First-principles data

Within r²SCAN+rVV10, a shorted capacitor of polar (Pca21) Hf0.5Zr0.5O2 (111) between Pt(111) electrodes (4 cation planes thick, ordered alloy, fcc Pt strained to fit the film, abrupt single-domain model, polarization counted from cubic fluorite, at the interface that the polarization points toward) (remark: not checked against measurements; an electrode reconstructed) is found to have a Zr(film)–Pt(electrode) contacts per unit interface area of 13.3 per nm², a smallest interatomic separation between film-side Zr and electrode-side Pt of 2.92 Å and a mean contact distance d(Zr_film–Pt_electrode) of 3.25 Å.